When ZrTi3O8 [C222] is calculated with HSE, the computed Eg (direct) is 3.78 eV and the computed energy gap including spin-orbit interaction is 3.78 eV.
When Sr5Al2Sb6 [Pbam] is calculated with HSE, the computed Eg (direct) is 0.59 eV.
We ran r2SCAN+rVV10 on Pb2Sb3O9Br [P-3] and found that its computed Eg (direct) is 2.19 eV and its computed energy gap including spin-orbit interaction is 1.84 eV.
When Tb4As2Se3 [Cm] is calculated with r2SCANh (remark: 4f levels left out), the computed Eg (direct) is 1.28 eV and the computed energy gap including spin-orbit interaction is 0.73 eV.
When MgAl2Sb4I8 [P-3m1] is calculated with HSE, the computed Eg (direct) is 1.23 eV.
When Cd3WN4 [Pmn2_1] is calculated with HSE, the computed Eg (direct) is 2.30 eV, the computed energy gap including spin-orbit interaction is 2.26 eV, the crystal density is 7.84 g/cc and the ΔE vs. competing phases is 175 meV atom⁻¹.
We ran HSE on Sm(CN2)Cl [P2_1/m] (remark: 4f levels left out) and found that its computed Eg (direct) is 4.90 eV and its computed energy gap including spin-orbit interaction is 4.55 eV.
We ran HSE on Ca2TiO4 [Fd-3m] and found that its computed Eg (direct) is 5.85 eV.